Calculated properties

PBEsol run on NbPdGe (P-62m), neutral Nb-on-Pd antisite defect, cell size N_atoms = 27 finished: mean density of states in a window of roughly ±0.4 eV centred on EF = 0.632 states/eV per atom
r2SCAN run on MgTi5N6 (C2/m), Mo at the Ti position (site 3 of 3), sublattice concentration 1/15 finished: mean density of states in a window of roughly ±0.4 eV centred on EF = 0.300 states/eV per atom
HSE06 run on SrSn2Te3 (Immm), (100) surface plane, 9.1 Å slab finished: IP = 4.41 eV
r2SCAN run on Ga3N2P (Imm2), (100) surface plane, 6.8 Å slab finished: electron affinity (EA) = 3.74 eV
HSE06 run on zinc-blende ZnTe, Zr at the Zn position, sublattice concentration 1/16 finished: substitution energy = 1.14 eV
SevenNet-l3i5 (machine-learned potential) run on MgLaPd2Ge2 (P-3m1) (remark: without LO-TO splitting) finished: highest-frequency Γ mode without LO–TO splitting = 223 cm⁻¹
r²SCAN-L run on Sc5AuAl4 (P4/mmm), neutral Sc vacancy (site 3 of 3), 40-atom cell finished: mean density of states in a window of roughly ±0.4 eV centred on EF = 0.592 states/eV per atom
r²SCAN+SOC run on YAu8Al4 (P-1) finished: mean density of states in a window of roughly ±0.4 eV centred on EF = 0.321 states/eV per atom
PBEsol run on AgAuCl4, neutral Cl vacancy (1-fold site) in a sheet, 36-atom cell finished: IP = 6.49 eV
LDA run on CsK2InCl6 (R3), neutral vacancy on the In sublattice, cell size N_atoms = 40 finished: total spin magnetic moment of the cell = 3 μB, maximum spin magnetic moment on a single atom = 0.501 μB
HSE06 run on Cd2CuP2O8 (P-1), (001) surface plane, 13.0 Å slab finished: net magnetic moment μ = 0.08 μ_B/atom
MACE-MPA-0 (machine-learned potential) run on Fe2Si (P-3m1), (11-20) surface plane, 5.8 Å slab finished: specific surface energy = 2.15 J/m²
PBEsol run on Sc2InAlN4 (Cmmm), neutral N vacancy (next to 2 Al, 2 In and 2 Sc), 48-atom cell, from the pure elements finished: ΔEf = 2.24 eV
HSE06 run on corundum-type In2O3 (R-3c), Lu substituting for In, 1 in 12 finished: computed largest gap near EF = 2.916 eV, computed energy gap between occupied and unoccupied states = 2.916 eV [experiment: undoped In2O3 (corundum type, R-3c): band gap 3.0 eV (approximate)]
PBEsol run on Mo4AlS8 (I-4m2) (remark: doubtful: the cell isn't fully relaxed) finished: mean density of states in a window of roughly ±0.4 eV centred on EF = 0.518 states/eV per atom, degree of spin polarisation around EF = -4.85 %, maximum spin magnetic moment on a single atom = 0.082 μB
r2SCAN run on CoSn2 (I4/mcm), Hf at the Co position, sublattice concentration 1/8 finished: substitution energy = -0.17 eV